We ran DFT (r2SCAN) on an H atom (neighbours Zn at 1.82 Å (which has 3 O), In at 2.04 Å (5 O); nearest O at 2.69 and 2.75 Å) at an O vacancy holding one H (charge +1; as H on metal; the missing O was bonded to 2 In and 2 Zn; nearest metals Zn at 2.0 Å, In at 2.2 Å, Zn at 2.3 Å, In at 2.4 Å and In at 2.8 Å) in non-crystalline In-Zn oxide of metal composition In:Zn = 1:5 (remark: such values missed their lab check, which had only other elements; a learned potential made the glass) and found that its electric quadrupole coupling constant C_Q of the ²H nucleus is 0.027 MHz and its asymmetry ηQ of the quadrupole coupling tensor is 0.68. We ran HSE06 on r²SCAN geometries on an H atom (neighbours In at 1.87 Å (which has 5 O), In at 2.01 Å (5 O); nearest O at 2.58 and 2.68 Å) at an O vacancy holding one H (charge -1; as H on metal; the missing O was bonded to 3 In; nearest metals In at 1.9 Å, In at 2.0 Å, In at 2.4 Å, In at 3.0 Å and Ga at 3.5 Å) in a-In–Ga–Zn–O with cation ratio In:Ga:Zn = 3:2:1 (remark: such values missed their lab check, which had only other elements; a learned potential made the glass; metals trap two of the electrons, and in HSE06 such forms are almost never as stable as charge +1) and found that its electric quadrupole coupling constant C_Q of the ²H nucleus is 0.037 MHz and its asymmetry ηQ of the quadrupole coupling tensor is 0.79. When an H atom (of a hydroxyl; nearest O at 0.979 and 1.90 Å; its O has Zn at 1.96 Å (which has 4 O), Zn at 2.04 Å (4 O), Zn at 2.12 Å (4 O)) at interstitial H (charge +1; as a hydroxyl; nearest metals Zn at 2.4 Å, Zn at 2.4 Å, Zn at 2.6 Å, Ga at 2.7 Å and Zn at 2.7 Å) in amorphous Ga-Zn oxide (Ga:Zn = 1:1) is calculated with LAK on r²SCAN geometries (remark: such values missed their lab check, which had only other elements; a learned potential made the glass; includes a lasting rearrangement of the glass), the electric quadrupole coupling constant C_Q of the ²H nucleus is 0.251 MHz and the asymmetry ηQ of the quadrupole coupling tensor is 0.06. When an H atom (of a hydroxyl; nearest O at 0.969 and 2.70 Å; its O has Zn at 1.97 Å (which has 4 O), Zn at 2.07 Å (4 O), In at 2.27 Å (5 O)) at interstitial H (charge +1; as a hydroxyl; nearest metals Zn at 2.4 Å, Zn at 2.5 Å, Zn at 2.7 Å, In at 2.8 Å and Zn at 3.0 Å) in non-crystalline In-Zn oxide of metal composition In:Zn = 1:3 is calculated with HSE06 on r²SCAN geometries (remark: such values missed their lab check, which had only other elements; a learned potential made the glass), the electric quadrupole coupling constant C_Q of the ²H nucleus is 0.298 MHz and the asymmetry ηQ of the quadrupole coupling tensor is 0.03. When an H atom (neighbours Zn at 1.63 Å (which has 3 O), Zn at 1.65 Å (3 O); nearest O at 2.82 and 2.85 Å) at an O vacancy holding one H (charge +1; as H on metal; the missing O was bonded to 3 Zn; nearest metals Zn at 1.7 Å, Zn at 1.8 Å, Zn at 2.7 Å, Zn at 2.9 Å and Zn at 3.2 Å) in non-crystalline In-Zn oxide of metal composition In:Zn = 1:2 is calculated with HSE06 on r²SCAN geometries (remark: such values missed their lab check, which had only other elements; a learned potential made the glass), the electric quadrupole coupling constant C_Q of the ²H nucleus is 0.059 MHz and the asymmetry ηQ of the quadrupole coupling tensor is 0.78. We ran HSE06 on r²SCAN geometries on an H atom (of a hydroxyl; nearest O at 0.973 and 2.41 Å; its O has In at 2.24 Å (which has 6 O), In at 2.30 Å (6 O), In at 2.32 Å (5 O)) at interstitial H (charge -1; as a hydroxyl; nearest metals In at 2.6 Å, In at 3.0 Å, In at 3.0 Å, In at 3.3 Å and In at 3.3 Å) in amorphous In-Zn oxide (In:Zn = 5:1) (remark: such values missed their lab check, which had only other elements; a learned potential made the glass; the structure isn't a minimum in HSE06; it may ionize in a larger cell; metals trap two of the electrons, and in HSE06 such forms are almost never as stable as charge +1; includes a lasting rearrangement of the glass) and found that its electric quadrupole coupling constant C_Q of the ²H nucleus is 0.280 MHz and its asymmetry ηQ of the quadrupole coupling tensor is 0.01. When an H atom (of a hydroxyl; nearest O at 0.980 and 2.13 Å; its O has Ga at 1.91 Å (which has 4 O), Ga at 1.93 Å (4 O)) at interstitial H (charge -1; as a hydroxyl; nearest metals Ga at 2.4 Å, Ga at 2.4 Å, Zn at 2.6 Å, Ga at 3.2 Å and Ga at 3.3 Å) in amorphous InGaZnO4 (cooled at 3 K/ps) is calculated with DFT (r2SCAN) (remark: such values missed their lab check, which had only other elements; a learned potential made the glass; it may ionize in a larger cell; metals trap two of the electrons, and in HSE06 such forms are almost never as stable as charge +1), the electric quadrupole coupling constant C_Q of the ²H nucleus is 0.256 MHz and the asymmetry ηQ of the quadrupole coupling tensor is 0.10. We ran LAK on r²SCAN geometries on an H atom (of a hydroxyl; nearest O at 0.988 and 1.81 Å; its O has Ga at 1.91 Å (which has 4 O), Ga at 1.98 Å (4 O)) at interstitial H (charge -1; as a hydroxyl; nearest metals Ga at 2.5 Å, Ga at 2.5 Å, Ga at 2.7 Å, Ga at 2.9 Å and Zn at 2.9 Å) in a-In–Ga–Zn–O with cation ratio In:Ga:Zn = 1:4:1 (remark: such values missed their lab check, which had only other elements; a learned potential made the glass; metals trap two of the electrons, and in HSE06 such forms are almost never as stable as charge +1; includes a lasting rearrangement of the glass) and found that its electric quadrupole coupling constant C_Q of the ²H nucleus is 0.220 MHz and its asymmetry ηQ of the quadrupole coupling tensor is 0.12. We ran DFT (r2SCAN) on an H atom (neighbours Ga at 1.57 Å (which has 3 O); nearest O at 2.44 and 2.50 Å) at interstitial H (charge -1; as H on metal; nearest metals Ga at 1.6 Å, Ga at 2.3 Å, Ga at 2.4 Å, Ga at 2.9 Å and In at 3.2 Å) in amorphous In-Ga oxide (In:Ga = 1:5) (remark: such values missed their lab check, which had only other elements; a learned potential made the glass; usually not the lowest form at this charge) and found that its electric quadrupole coupling constant C_Q of the ²H nucleus is 0.081 MHz and its asymmetry ηQ of the quadrupole coupling tensor is 0.09. When an H atom (of a hydroxyl; nearest O at 0.970 and 2.28 Å; its O has In at 2.16 Å (which has 6 O), In at 2.19 Å (6 O), In at 2.40 Å (4 O)) at interstitial H (charge -1; as a hydroxyl; nearest metals In at 2.5 Å, In at 2.5 Å, In at 2.6 Å, In at 2.8 Å and Ga at 3.0 Å) in non-crystalline In-Ga oxide of metal composition In:Ga = 1:1 is calculated with HSE06 on r²SCAN geometries (remark: such values missed their lab check, which had only other elements; a learned potential made the glass; metals trap two of the electrons, and in HSE06 such forms are almost never as stable as charge +1; includes a lasting rearrangement of the glass), the electric quadrupole coupling constant C_Q of the ²H nucleus is 0.292 MHz and the asymmetry ηQ of the quadrupole coupling tensor is 0.01. We ran HSE06 on r²SCAN geometries on an H atom (neighbours In at 1.83 Å (which has 5 O), In at 1.91 Å (5 O); nearest O at 2.45 and 2.56 Å) at interstitial H (charge -1; as H on metal; nearest metals In at 1.8 Å, In at 1.9 Å, Zn at 2.7 Å, Zn at 3.0 Å and In at 3.2 Å) in a-In–Ga–Zn–O with cation ratio In:Ga:Zn = 2:1:1 (remark: such values missed their lab check, which had only other elements; a learned potential made the glass; usually not the lowest form at this charge) and found that its electric quadrupole coupling constant C_Q of the ²H nucleus is 0.057 MHz and its asymmetry ηQ of the quadrupole coupling tensor is 0.42. We ran HSE06 on r²SCAN geometries on an H atom (neighbours In at 1.89 Å (which has 4 O), In at 2.07 Å (6 O); nearest O at 2.52 and 2.53 Å) at an O vacancy holding two H (charge 0; as two H on metals; the missing O was bonded to 2 In and 2 Zn; nearest metals Zn at 2.0 Å, In at 2.1 Å, Zn at 2.5 Å, In at 2.7 Å and In at 3.4 Å) in non-crystalline In-Zn oxide of metal composition In:Zn = 1:1 (remark: such values missed their lab check, which had only other elements; a learned potential made the glass; the structure isn't a minimum in HSE06) and found that its electric quadrupole coupling constant C_Q of the ²H nucleus is 0.038 MHz and its asymmetry ηQ of the quadrupole coupling tensor is 0.85. We ran LAK on r²SCAN geometries on an H atom (neighbours In at 1.70 Å (which has 4 O), Zn at 1.81 Å (5 O), In at 2.41 Å (4 O); nearest O at 2.17 and 2.50 Å) at an O vacancy with one H 2.3 Å away (charge -1; as H on metal; the missing O was bonded to 3 In and 1 Ga; the metals nearest to the vacant site are Ga at 1.8 Å, In at 2.1 Å, In at 2.3 Å, In at 2.7 Å and Zn at 3.0 Å) in a-In–Ga–Zn–O with cation ratio In:Ga:Zn = 3:1:2 (remark: such values missed their lab check, which had only other elements; a learned potential made the glass; the structure isn't a minimum in HSE06; it may ionize in a larger cell; metals trap two of the electrons, and in HSE06 such forms are almost never as stable as charge +1) and found that its electric quadrupole coupling constant C_Q of the ²H nucleus is 0.086 MHz and its asymmetry ηQ of the quadrupole coupling tensor is 0.27. We ran LAK on r²SCAN geometries on an H atom (neighbours In at 1.74 Å (which has 4 O); nearest O at 2.39 and 2.64 Å) at an O vacancy holding two H (charge 0; as two H on metals; the missing O was bonded to 4 In; nearest metals In at 2.2 Å, In at 2.3 Å, In at 2.4 Å, In at 2.8 Å and Zn at 3.0 Å) in amorphous In-Ga-Zn oxide (In:Ga:Zn = 2:1:3) (remark: such values missed their lab check, which had only other elements; a learned potential made the glass) and found that its electric quadrupole coupling constant C_Q of the ²H nucleus is 0.059 MHz and its asymmetry ηQ of the quadrupole coupling tensor is 0.02. When an H atom (of a hydroxyl; nearest O at 0.970 and 2.44 Å; its O has In at 2.24 Å (which has 6 O), In at 2.25 Å (5 O), Zn at 2.27 Å (5 O)) at interstitial H (charge +1; as a hydroxyl; nearest metals In at 2.6 Å, In at 2.6 Å, Zn at 2.7 Å, Zn at 2.7 Å and In at 3.0 Å) in a-In–Ga–Zn–O with cation ratio In:Ga:Zn = 5:1:6 is calculated with HSE06 on r²SCAN geometries (remark: such values missed their lab check, which had only other elements; a learned potential made the glass), the electric quadrupole coupling constant C_Q of the ²H nucleus is 0.292 MHz and the asymmetry ηQ of the quadrupole coupling tensor is 0.05. When an H atom (neighbours Ga at 1.60 Å (which has 4 O), Ga at 2.05 Å (3 O); nearest O at 2.67 and 2.71 Å) at an O vacancy holding one H (charge -1; as H on metal; the missing O was bonded to 1 In and 2 Ga; nearest metals Ga at 1.7 Å, Ga at 2.1 Å, Ga at 2.5 Å, In at 3.2 Å and In at 3.4 Å) in a-In–Ga–Zn–O with cation ratio In:Ga:Zn = 1:2:1 is calculated with HSE06 on r²SCAN geometries (remark: such values missed their lab check, which had only other elements; a learned potential made the glass; metals trap two of the electrons, and in HSE06 such forms are almost never as stable as charge +1; includes a lasting rearrangement of the glass), the electric quadrupole coupling constant C_Q of the ²H nucleus is 0.077 MHz and the asymmetry ηQ of the quadrupole coupling tensor is 0.13. We ran LAK on r²SCAN geometries on an H atom (of a hydroxyl; nearest O at 0.979 and 1.99 Å; its O has Ga at 1.89 Å (which has 4 O), Ga at 2.14 Å (5 O)) at interstitial H (charge +1; as a hydroxyl; nearest metals Ga at 2.3 Å, Ga at 2.6 Å, Ga at 2.7 Å, Ga at 3.1 Å and Ga at 3.3 Å) in non-crystalline Ga-Zn oxide of metal composition Ga:Zn = 2:1 (remark: such values missed their lab check, which had only other elements; a learned potential made the glass; includes a lasting rearrangement of the glass) and found that its electric quadrupole coupling constant C_Q of the ²H nucleus is 0.256 MHz and its asymmetry ηQ of the quadrupole coupling tensor is 0.09. When an H atom (of a hydroxyl; nearest O at 0.970 and 2.23 Å; its O has Ga at 1.87 Å (which has 5 O), Ga at 2.03 Å (4 O)) at interstitial H (charge -1; as a hydroxyl; nearest metals Ga at 2.4 Å, Ga at 2.6 Å, Ga at 2.7 Å, Zn at 3.0 Å and Ga at 3.2 Å) in non-crystalline Ga-Zn oxide of metal composition Ga:Zn = 5:1 is calculated with LAK on r²SCAN geometries (remark: such values missed their lab check, which had only other elements; a learned potential made the glass; metals trap two of the electrons), the electric quadrupole coupling constant C_Q of the ²H nucleus is 0.281 MHz and the asymmetry ηQ of the quadrupole coupling tensor is 0.07. We ran LAK on r²SCAN geometries on an H atom (neighbours Zn at 1.60 Å (which has 3 O), Zn at 1.91 Å (5 O); nearest O at 2.60 and 2.63 Å) at interstitial H (charge -1; as H on metal; nearest metals Zn at 1.6 Å, Zn at 1.9 Å, Ga at 2.5 Å, Zn at 2.6 Å and Ga at 3.0 Å) in a-In–Ga–Zn–O with cation ratio In:Ga:Zn = 1:1:2 (remark: such values missed their lab check, which had only other elements; a learned potential made the glass; usually not the lowest form at this charge) and found that its electric quadrupole coupling constant C_Q of the ²H nucleus is 0.059 MHz and its asymmetry ηQ of the quadrupole coupling tensor is 0.39. We ran HSE06 on r²SCAN geometries on an H atom (of a hydroxyl; nearest O at 0.977 and 1.84 Å; its O has Zn at 1.94 Å (which has 5 O), In at 2.13 Å (4 O)) at interstitial H (charge -1; as a hydroxyl; nearest metals Zn at 2.3 Å, Zn at 2.4 Å, Ga at 2.6 Å, In at 2.6 Å and In at 3.0 Å) in amorphous In-Ga-Zn oxide (In:Ga:Zn = 1:3:2) (remark: such values missed their lab check, which had only other elements; a learned potential made the glass; metals trap two of the electrons, and in HSE06 such forms are almost never as stable as charge +1) and found that its electric quadrupole coupling constant C_Q of the ²H nucleus is 0.251 MHz and its asymmetry ηQ of the quadrupole coupling tensor is 0.07. When an H atom (neighbours Zn at 1.64 Å (which has 3 O), Zn at 1.79 Å (3 O); nearest O at 2.49 and 2.67 Å) at an O vacancy holding one H (charge +1; as H on metal; the missing O was bonded to 5 Zn; nearest metals Zn at 1.9 Å, Zn at 2.3 Å, Zn at 2.3 Å, Zn at 2.4 Å and Zn at 2.7 Å) in non-crystalline Ga-Zn oxide of metal composition Ga:Zn = 1:5 is calculated with LAK on r²SCAN geometries (remark: such values missed their lab check, which had only other elements; a learned potential made the glass), the electric quadrupole coupling constant C_Q of the ²H nucleus is 0.053 MHz and the asymmetry ηQ of the quadrupole coupling tensor is 0.53. We ran LAK on r²SCAN geometries on an H atom (of a hydroxyl; nearest O at 0.991 and 1.80 Å; its O has Ga at 1.91 Å (which has 4 O), In at 2.29 Å (6 O), In at 2.33 Å (6 O)) at interstitial H (charge +1; as a hydroxyl; nearest metals Ga at 2.4 Å, Ga at 2.5 Å, In at 2.5 Å, Ga at 2.6 Å and In at 2.8 Å) in non-crystalline In-Ga oxide of metal composition In:Ga = 1:2 (remark: such values missed their lab check, which had only other elements; a learned potential made the glass) and found that its electric quadrupole coupling constant C_Q of the ²H nucleus is 0.215 MHz and its asymmetry ηQ of the quadrupole coupling tensor is 0.01. We ran HSE06 on r²SCAN geometries on an H atom (of a hydroxyl; nearest O at 1.002 and 1.60 Å; its O has Ga at 1.85 Å (which has 4 O), Zn at 2.00 Å (4 O), Zn at 2.32 Å (5 O)) at interstitial H (charge +1; as a hydroxyl; nearest metals Zn at 2.2 Å, Ga at 2.5 Å, Zn at 2.5 Å, Zn at 2.9 Å and Ga at 3.0 Å) in non-crystalline Ga-Zn oxide of metal composition Ga:Zn = 1:2 (remark: such values missed their lab check, which had only other elements; a learned potential made the glass) and found that its electric quadrupole coupling constant C_Q of the ²H nucleus is 0.188 MHz and its asymmetry ηQ of the quadrupole coupling tensor is 0.08. We ran LAK on r²SCAN geometries on an H atom (neighbours Ga at 1.56 Å (which has 3 O), In at 2.34 Å (4 O); nearest O at 2.69 and 2.75 Å; H at 2.15 Å) at an O vacancy holding two H (charge 0; as two H on metals; the missing O was bonded to 1 In and 2 Ga; nearest metals Ga at 2.0 Å, In at 2.1 Å, Ga at 2.5 Å, In at 3.0 Å and Ga at 3.4 Å) in amorphous In-Ga-Zn oxide (In:Ga:Zn = 2:3:1) (remark: such values missed their lab check, which had only other elements; a learned potential made the glass) and found that its electric quadrupole coupling constant C_Q of the ²H nucleus is 0.082 MHz and its asymmetry ηQ of the quadrupole coupling tensor is 0.12.